| formula | space group | method | remark | mixing energy relative to Mg2AgAlS4 and Ca2AgAlS4 in the I-42m structure [meV atom⁻¹] |
|---|---|---|---|---|
| CaMgAgAlS4 | I-4 | HSE | doubtful: it includes the strain energy of another functional's geometry | -3.680 |